Task: estimate the PBEsol result for WRu2Ni (I4/mmm, #139) (constrained to the WCo2Ni lattice).
Answer: lowest optical phonon frequency at Γ (imaginary shown as negative) 221.1 cm^-1

Q: What does PBEsol give for GaAl3N2As2 (Cm, #8)?
A: The lowest optical phonon frequency at Γ (imaginary shown as negative) is 57.44 cm^-1.

Q: What does HSE06 give for zircon-type ScVO4 (pressure: 8 GPa)?
A: The lowest optical phonon frequency at Γ (imaginary shown as negative) is 75.93 cm^-1.

Q: What does SevenNet-0 (machine-learned potential) give for K2PdS2 (Cmc21, #36)?
A: The lowest optical phonon frequency at Γ (imaginary shown as negative) is 28.47 cm^-1.

Q: What does r²SCAN+D3(BJ) give for TiPt2S2Se4 (C2/m, #12) (constrained to the HfPt2S2Se4 lattice)?
A: The lowest optical phonon frequency at Γ (imaginary shown as negative) is -122.9 cm^-1.

Q: What does LDA give for SnGe2Si5 (P3m1)?
A: The lowest optical phonon frequency at Γ (imaginary shown as negative) is 50.02 cm^-1.

Task: estimate the PBEsol result for MgCdSe2 (P21/m).
Answer: lowest optical phonon frequency at Γ (imaginary shown as negative) 15.45 cm^-1

Q: What does PET-OMAD-S (machine-learned potential) give for CdZn2SeTe2 (P2) (+2.4% uniaxial strain along [010], other dimensions held)?
A: The lowest optical phonon frequency at Γ (imaginary shown as negative) is 29.02 cm^-1.

Q: What does PBEsol give for ScZr3N (Pm-3m, #221)?
A: The lowest optical phonon frequency at Γ (imaginary shown as negative) is 148.7 cm^-1.

Task: estimate the r2SCAN result for SnGe8Si3 (P3m1, #156).
Answer: lowest optical phonon frequency at Γ (imaginary shown as negative) 41.91 cm^-1

Task: estimate the r2SCAN result for Hf2TaIr (P4/mmm, #123) (constrained to the Hf2TaNi lattice).
Answer: lowest optical phonon frequency at Γ (imaginary shown as negative) 101.8 cm^-1

Q: What does PET-OMAD-S (machine-learned potential) give for Heusler ScPd2In?
A: The lowest optical phonon frequency at Γ (imaginary shown as negative) is 94.09 cm^-1.

Task: estimate the vdW-DF-C09 result for Zn3Se2Te (I-4m2).
Answer: lowest optical phonon frequency at Γ (imaginary shown as negative) 43.40 cm^-1

Task: estimate the HSE06 result for ZrZnSn2 (P4/mmm, #123) (constrained to the ZrZnAl2 lattice).
Answer: lowest optical phonon frequency at Γ (imaginary shown as negative) 124.4 cm^-1

Q: What does PET-OMat-S (machine-learned potential) give for Sc3NiCu2 (Cmmm, #65) (-3% isotropic strain within the (001) plane)?
A: The lowest optical phonon frequency at Γ (imaginary shown as negative) is 58.89 cm^-1.

Task: estimate the PBEsol result for Rb2KTcO4 (I-4).
Answer: lowest optical phonon frequency at Γ (imaginary shown as negative) 49.81 cm^-1